ordered Hf0.5Zr1.5NiGeSi in Cm, pressure: 10 GPa
functional: OFR2
DOS near E_F (about ±0.2 eV): 0.553 states/eV per atom

Ti2V2C3 in R3m, +2% biaxial strain in the (0001) plane
functional: rev-vdW-DF2
DOS near E_F (about ±0.2 eV): 0.541 states/eV per atom

Hf2ZrO in Cc, +0.5% (001) biaxial strain
functional: r2SCAN meta-GGA
DOS near E_F (about ±0.2 eV): 0.307 states/eV per atom
E_strain: 0.796 meV/atom
average in-plane stress (tensile positive): 1.427 GPa

Sc5Sb in Cmmm, at 2 GPa
functional: r2SCAN meta-GGA
DOS near E_F (about ±0.2 eV): 1.478 states/eV per atom